Q: What does r²SCAN+rVV10 give for PbZrO₃ (space group R3̄)?
A: The V_zz at the O nucleus is 3.64 ×10²¹ V/m², the η_Q(O) is 0.24, the magnitude of the O quadrupole coupling constant is 2.25 MHz and the frequency of the uppermost O NQR line is 0.669 MHz.

Task: estimate the r2SCAN meta-GGA result for CaYNi (space group Cmcm).
Answer: V_zz at the Ni nucleus 4.22 ×10²¹ V/m², η_Q(Ni) 0.31, magnitude of the Ni quadrupole coupling constant 16.5 MHz and frequency of the uppermost Ni NQR line 8.40 MHz

Task: estimate the r2SCAN meta-GGA result for Sc₃Ru (space group Pnma).
Answer: plasma frequency ω_p 1.66 eV, Fermi velocity v_F (rms) 1.80 ×10⁵ m/s, λ × ρ_0 35.6 ×10⁻¹⁶ Ω m², min. plasma freq. 1.48 eV, maximum Drude plasma frequency 1.93 eV and best-axis ρλ 27.8 ×10⁻¹⁶ Ω m²

Q: What does r2SCAN meta-GGA give for ScMg₂Ag₆ (space group C2/c)?
A: The product of resistivity and electron mean free path along the least favourable axis is 19.7 ×10⁻¹⁶ Ω m².

Q: What does r²SCAN+SOC give for C₁₄H₉BrN₄O (space group C2/m)?
A: The valence-band spin-splitting energy is 0.00 meV, the linear-in-k valence-band spin-splitting parameter is 0.00 eV Å, the conduction-electron spin splitting is 0.00 meV and the spin-splitting coefficient α for conduction electrons is 0.00 eV Å.

Task: estimate the r2SCAN meta-GGA result for ScNiIrAl (space group F4̄3m).
Answer: reflectance dip wavelength 540 nm and reflectance at the dip 37 %

Task: estimate the r2SCAN meta-GGA result for Pd2Cu2AgAu2 (space group C2/m).
Answer: V_zz at the Pd nucleus -0.67 ×10²¹ V/m², η_Q(Pd) 0.96, magnitude of the Pd quadrupole coupling constant 10.6 MHz, frequency of the uppermost Pd NQR line 2.83 MHz, V_zz at the Cu nucleus 1.25 ×10²¹ V/m² and η_Q(Cu) 0.18

Task: estimate the r2SCAN meta-GGA result for Sr₂Al₇Ge (space group P4mm).
Answer: R(450 nm) 60 %, R(550 nm) 61 %, R(633 nm) 57 % and R(650 nm) 57 %

Task: estimate the r2SCAN meta-GGA result for VMoIr₂ (space group P4/mmm).
Answer: Mo–Ir nearest-neighbor distance 2.71 Å and V–Ir nearest-neighbor distance 2.71 Å

Task: estimate the r2SCAN meta-GGA result for SrZn₃Al₂ (space group Cmcm).
Answer: V_zz at the Sr nucleus 2.16 ×10²¹ V/m², η_Q(Sr) 0.21, magnitude of the Sr quadrupole coupling constant 15.9 MHz, frequency of the uppermost Sr NQR line 2.65 MHz, V_zz at the Al nucleus 0.95 ×10²¹ V/m² and η_Q(Al) 0.07

Task: estimate the r2SCAN meta-GGA result for GaNb3(PO4)6 (space group R3).
Answer: mean Bader basin volume V_Bader of Ga 6.5 Å3, mean Bader basin volume V_Bader of Nb 8.8 Å3, mean Bader basin volume V_Bader of P 2.8 Å3 and mean Bader basin volume V_Bader of O 16.3 Å3

Q: What does r²SCAN+rVV10 give for Mo₃Te₄Se₂ (space group P6̄m2)?
A: The n(Se 4p) per atom summed over filled states is 4.2 and the selenium 4p band centre (filled states only, valence band top at zero) is -3.68 eV.